First-principles data

formula	system	functional	remark	lattice parameter [Å]	GaSe layer biaxial strain [%]	biaxial strain of the GaSe-type GaInS2 (S-In-Ga-S from the bottom) layer [%]	magnitude of the electrostatic potential step across a lone GaSe-type GaInS2 layer on this lattice [V]	change in the electrostatic potential step (top vacuum minus bottom vacuum) [mV]	out-of-plane 2D switchable polarisation (magnitude of ΔP$_z$/2) [pC/m]
bilayer of GaSe-type GaInS2 (S-In-Ga-S from the bottom) on GaSe sliding from AbbA BccB to AbbA CaaC stacking	site order bottom to top, uppercase = anion, coherently strained layers	r2SCAN+rVV10	not checked against measurements	3.731	-0.54	0.57	0.378	10.3	0.046